Calculated properties

amorphous Ga2O3, Ga atom (bonded to 6 O; 3.18 Å from the defect) at an O vacancy holding one H (charge -1; as H on metal; the missing O was bonded to 3 Ga; nearest metals Ga at 1.7 Å, Ga at 1.7 Å, Ga at 2.0 Å, Ga at 3.3 Å and Ga at 3.3 Å)
functional: LAK on r2SCAN geometries
remark: such values missed their lab check; a learned potential made the glass; metals trap two of the electrons
C_Q (e²qQ/h) of ⁷¹Ga: 15.8 MHz

β-trisilicon tetranitride, Ti$_{Si}$-C$_{Si}$ complex, spin magnetic moments of 0 and 1 μB in charge states -2 and -3, respectively, metastable in charge state -3
functional: HSE06
remark: the spin is unsure; such barriers missed their lab check, and real ones can be far lower
electron capture barrier E$_{b}$ (classical, CCD, initial charge state q = -2): 0.00 eV
Marcus barrier height for electron trapping at the defect with charge -2: 0.00 eV

amorphous InGaZnO4 with 6.9 OH per nm², band of the Ga-O stretch of OH bonded to Ga (one mode per cell) at the reacting site after the step O-SiH2(NHtBu)* + H2O → O-SiH2(OH)* + tBuNH2 (earlier: SiH2(NHtBu)2 binds at O-H and loses NHtBu as tBuNH2), 1.2 nm² cell
functional: rev-vdW-DF2
remark: not checked against measurements; one small patch, and a learned potential made the glass; the product may have lower forms
surface-normal component of the infrared intensity per cell: 6.9 km/mol

(2×1)-reconstructed bare diamond(100) surface with unbuckled dimers, O atom (bonded to H and C) of intact adsorbed acetic acid, surface concentration Γ = 0.99 nm⁻²
functional: r2SCAN on r2SCAN+rVV10 geometries
remark: a lower magnetic state wasn't used; at best metastable, as a reacted form is lower
O Bader charge (ground state): -1.20 e
Bader charge on O in the core-hole state, including the charge of the hole: -0.72 e
Bader electron gain ΔN of the adsorbate in response to core ionization (overestimates the transferred charge): 0.37